First-principles data

2D heterostructure GeSe/TiNBr / r²SCAN+rVV10 (remark: unreliable, as it has next to no gap) / interlayer binding energy: 14.94 meV/Å^2 / vertical distance between the layers: 3.378 Å / interface dipole energy: -0.595 eV
β-Ga2O3(100) with a V2H overlayer / r²SCAN with HSE06 band edges (remark: this method failed its lab check) / n-type Schottky barrier height: 0.83 eV / p-type Schottky barrier height: 3.35 eV
P4/nmm BaHBr(001) on P-4m2 InGaAs2(100) [zincblende (110)] / r²SCAN+rVV10 with HSE06 band edges / hole barrier from BaHBr into InGaAs2: -1.44 eV / electron barrier from InGaAs2 into BaHBr: 2.08 eV
ZnTe(001) with a Ni3Sn4 overlayer / r²SCAN with HSE06 band edges (remark: this method failed its lab check) / n-type Schottky barrier height: 1.45 eV / p-type Schottky barrier height: 0.50 eV
film of F-43m AlSb(110) on I-42d AgAlTe2(110), coincidence cell 3 / r²SCAN+rVV10 / work of separation: 0.53 J m⁻² / shortest interfacial contact distance: 2.41 Å / interface dipole energy: 0.05 eV
Ni(111) on PbF2(111) (fluorite structure) / r²SCAN+rVV10 with HSE06 band edges / n-type Schottky barrier height: 2.31 eV
film of I4/mmm MoSi2(001) on P-4m2 CdZnTe2(001) [zincblende (100)] / r²SCAN+rVV10 (remark: this method failed a lab check: work of separation) / work of separation: 1.02 J m⁻²
GdB6 on Si(001) / r²SCAN with HSE06 band edges (remark: this method failed its lab check; 4f levels left out) / n-type Schottky barrier height: 0.21 eV / p-type Schottky barrier height: 0.91 eV
Pm-3m LaSn3(111)/R3m InSe(0001) interface / r²SCAN+rVV10 with HSE06 band edges (remark: this method failed a lab check: a barrier's change between two metals on one substrate) / n-type Schottky barrier height: -0.34 eV / p-type Schottky barrier height: 1.47 eV
film of Ibam SiSe2(100) on P63/mmc WSe2(0001) / r²SCAN+rVV10 / work of separation: 0.16 J m⁻² / shortest interfacial contact distance: 3.63 Å / interface dipole potential: -0.06 eV
3C-SiC(100) with a Mo overlayer / r²SCAN with HSE06 band edges (remark: this method failed its lab check) / n-type Schottky barrier height: 0.78 eV / p-type Schottky barrier height: 1.44 eV; vs measured: Mo on SiC: Schottky barrier for electrons 1.3 eV (300 K, n-type, highest reported value); Mo on SiC (6H): Schottky barrier for holes 1.6 eV (300 K, p-type, I-V)
film of P42/mnm CoF2(100) on Pbcn AlTaO4(010) / r²SCAN+rVV10 / work of separation: 1.68 J m⁻² / shortest interfacial contact distance: 1.78 Å / interface dipole potential: 0.47 eV
film of Cmcm YGe(010) on Pm-3m BaZrO3(110) / r²SCAN+rVV10 (remark: this method failed a lab check: work of separation) / work of separation: 1.43 J m⁻²
Re(0001) coating on N-terminated TaN(11−21) (ε-TaN type) / r²SCAN+rVV10 / work of separation: 3.77 J m⁻² / work of adhesion (capped at twice the metal surface energy): 3.77 J m⁻² / equilibrium contact angle: 80 ° / interface distance d_int: 1.18 Å
F-43m InP(110) on Pnma PbCl2(100) / r²SCAN+rVV10 / work of separation: 0.59 J m⁻² / shortest interfacial contact distance: 2.58 Å / interface dipole potential: -0.52 eV
Pd(001) coating on SiC(11−20) (4H type) / r²SCAN+rVV10 / interface distance d_int: 1.93 Å